Calculated properties

## InGa4AlSb6 (Cm), (010) surface, 6.5 Å film
HSE06 results
γ_surf: 0.5 J/m²